DFT results

Cd2ZnS2Se (Cm), (010) surface, 8.0 Å film / revPBE / electron affinity χ 3.78 eV
lithium gallium diselenide, (11-20) slab, ca. 8 Å thick, in the ordered crystal's own setting, outermost Se sites occupied by Te / DFT (PBEsol) / electron affinity χ 4.49 eV